First-principles data

* a free-standing (10-10) film of 6 cation layers cut from wurtzite (P63mc) AlN, 2×1 cell, with 1 H2O taken up on each face per 31 Å² cell: r2SCAN+rVV10 (remark: not checked against measurements) surface stress component parallel to the 6.20 Å lattice vector (positive = tensile) 3.96 N/m, surface stress in the in-plane direction orthogonal to the 6.20 Å edge of the surface cell (positive values tensile) 0.78 N/m, absolute in-plane shear surface stress parallel to the 6.20 Å cell edge 0.11 N/m